Compound, Space group, Case, expt., Theory, Remark, IP [eV]
Sn3S5Se, Cm, "sheet, 1 layer", -, PBE+D3(BJ), doubtful, 6.25
phenacite-type trigermanium tetranitride (0001) surface, -, 7.8 Å film, -, PBEsol, -, 6.00
InAl3N4, P3m1, "(11-20) surface, 6.4 Å film", -, HSE06@PBE, -, 6.26
Al2NP (11-20) surface, "R3m, rhombohedral", 7.0 Å film, -, revPBE, -, 5.22
GaAl2P3 (gallium aluminum phosphide), -, "(010)-cut slab, about 12 Å thick ({110} on the underlying cubic axes)", -, LAK, -, 5.98
gallium monosulfide, "R-3m, rhombohedral", "2D sheet, 2 layers", GaS (P63/mmc): ionisation energy = 6.5 eV, LDA, -, 5.96
In3PAsSb, Cm, "(010) surface, 6.5 Å film", -, LDA, -, 5.06
magnesium metagermanate (001) surface, "C2/m, monoclinic", 22.9 Å film, -, r2SCAN, -, 6.58
Be3CdS3Se (11-20) surface, "R3m, rhombohedral", 7.2 Å film, -, r2SCAN, -, 5.91
PtS2, P-3m1, "sheet, 2 layers", -, rSCAN, -, 5.82
rutile hafnium dioxide (001) surface, -, 9.6 Å film, -, rVV10, -, 6.16
CdHg2Zn2Te5, Imm2, "(010) surface, 6.7 Å film", -, PBEsol, -, 4.96